Crystal, Space group, Case, Method, Remark, Result
Mo-for-Zr substitution in a freestanding 1T-phase ZrSe2 monolayer, -, -, r²SCAN+rVV10 + spin-orbit coupling, depends on the cell's size; such values missed their lab check, ε(1+/0) − E_v -0.23 eV; E_c − ε(1+/0) 0.92 eV; CTL (+1/0) w.r.t. vacuum -6.06 eV
PdLi2, #191, -, TASK, not checked against measurements; the lattice has imaginary phonons at 295 K in one or more functionals, "(ρ₀λ)_a, constant mean free path 21.0 ×10⁻¹⁶ Ω m²; ρ₀λ product along c (constant mean free path approximation) 7.29 ×10⁻¹⁶ Ω m²; direction-averaged ρ₀λ product (constant mean free path approximation) 12.9 ×10⁻¹⁶ Ω m²"
"AlCl3 adsorbed on bare tetragonal W2N(001), of the β-Mo2N type", -, "coverage 0.68 per nm², reacted: split into AlCl2 (on W) and Cl (on W), 1 Al-Cl bond opened", vdW-DF2, "the same calculation in r2SCAN+rVV10 missed its lab check; counts from the monomer, though the vapour can be largely dimers; the surface is metastable, as it has a lower form; other products may be lower", adsorption energy of the reacted state relative to the gas-phase molecule (negative if exothermic) -2.66 eV
interstitial F in amorphous In-Ga-Zn oxide (In:Ga:Zn = 2:1:1), -, "at a site where it rests at charge -1 as a fluoride ion, with F bonded to Ga at 2.10 Å, In at 2.22 Å, Zn at 2.26 Å, Fermi level at the conduction band minimum, against ½F2", DFT-HSE06, a learned potential made the glass; not checked against measurements; one site in one model, E_f (q = -1) -3.19 eV
θ-CuAl2 (-3 -2 3)/(-1 -3 8) 32° asymmetric GB, -, -, PBEsol + Landauer transport, the same calculation in r2SCAN missed its lab check on pure metals' clean boundaries, resistance-area product 0.899 fΩ m²; mean electron reflection probability for incidence from the (-3 -2 3) grain 46.1 %; mean electron reflection probability for incidence from the (-1 -3 8) grain 50.8 %; conductance per area from the Landauer formula 0.5392 ×10¹⁵ S/m²
gas-phase ion-pair formation e⁻ + TiCl3(OPh) → TiCl2(OPh)⁺ + Cl⁻ + e⁻, -, -, ωB97M-V//ωB97X-D3(BJ), not checked against measurements; a ground state's spin is unsure, thermochemical threshold at 0 K 8.46 eV
gas-phase ion-pair formation e⁻ + Si(CH2tBu)(OMe)3 → Si(OMe)3⁻ + CH2tBu⁺ (rearranged) + e⁻, -, -, B2GP-PLYP-D3(BJ)//ωB97X-D3(BJ), not checked against measurements, thermochemical threshold at 0 K 9.12 eV
"one K atom on free-standing monolayer 1T-HfSe2 with two Se vacancies, one in each face and as close as they can be", -, where it lands, r²SCAN+rVV10, this method missed its lab check, absolute out-of-plane displacement from the sheet mid-plane 3.25 Å
sphalerite-structure Al0.67Sc0.33N:In (8.33 at.% of cations), -, "cell and ions relaxed to zero stress, single Al28Sc16In4N48 SQS cell", DFT-PBEsol, not checked against measurements, a 4.580 Å
substitutional silicon on the carbon site in the vicinity of the polar-face 4H-SiC/SiO2 interface, -, "0.4 Å into 4H-SiC from interface 2 (C face, (000-1), 4H-SiC/SiO2), site bonded to 4 Si", DFT-r2SCAN, one site in one model; the same calculation in HSE06 missed its lab check, "effective correlation energy U (negative for negative-U behavior), charge state 0 3.98 eV"
ruthenium monosilicide, #221, "antiphase boundary on (110), displacement vector 1/2[1-11], after lateral displacement from the ideal structure", RPBE on r²SCAN geometries, the same calculation in r2SCAN missed its lab check, fault energy per unit area 254 mJ/m²
"Hf0.5Zr0.5O2 (polar orthorhombic, No. 29) doped with Ta on 3.12% of cation sites and N on 1.56% of anion sites", -, "fully relaxed, one Zr16Hf15TaO63N special quasirandom structure (SQS), single-domain, x_1 along the long axis and x_3 along P, with P referenced to fluorite", DFT-HSE06, not checked against measurements, e33 -1.34 C m⁻²; e31 -2.09 C m⁻²; e32 -1.65 C m⁻²; e15 -0.35 C m⁻²; e24 0.62 C m⁻²
a-InGaZnO (In:Ga:Zn = 2:1:2), -, "In atom (bonded to 5 O; 3.20 Å from the defect) at an O vacancy holding two H (charge +2; as one H on metal and a hydroxyl; the missing O was bonded to 1 In, 1 Ga and 2 Zn; nearest metals Zn at 1.8 Å, Zn at 2.0 Å, Ga at 2.2 Å, In at 2.9 Å and Zn at 3.3 Å)", DFT-r2SCAN, "such values missed their lab check, which had only other elements; a learned potential made the glass", ¹¹⁵In NQCC (C_Q) 174 MHz; quadrupolar asymmetry parameter η_Q 0.62
zinc-blende SiGe, -, "B_Ge–H_i, an ordered alloy, charge -1, spin 1/2, about C3v symmetry, nucleus: Si with 4 Ge at 2.40 Å, 8.09 Å from the atom with the most spin, mean of 3 alike", r²SCAN on HSE06 geometries, this charge is never the stable one; probably depends on the cell's size, integrated spin magnetization in the atom's Voronoi volume 0.012 electrons
defect complex of W_Ga and H near the interface of amorphous HfO2 on amorphous InGa3Zn2O8, -, "d_int = 4.0 Å (in a-InGa3Zn2O8, from interface #1)", DFT-HSE06, one site in one model; includes a wider rearrangement of the stack; not checked against measurements, "H binding energy relative to interstitial H 4.9 Å into a-InGa3Zn2O8, positive if bound, E_F at the VBM of a-InGa3Zn2O8 0.10 eV; E_b (positive if bound) vs. interstitial H 4.9 Å into amorphous InGa3Zn2O8, E_F at mid-gap of amorphous InGa3Zn2O8 0.10 eV; H binding energy relative to interstitial H 4.9 Å into a-InGa3Zn2O8, positive if bound, E_F at the CBM of a-InGa3Zn2O8 0.10 eV"
single W_Si defect 4.5 Å beneath the Si-terminated CoSi2(111) surface, -, -, rev-vdW-DF2, this method missed its lab check on pure metals; the thin clean slab is slightly more stable with its upper planes slid, W-for-Si substitution energy vs. solid tungsten and silicon 0.85 eV; segregation energy relative to the equivalent site 6.1 Å below the surface (negative if this site is favored) 0.02 eV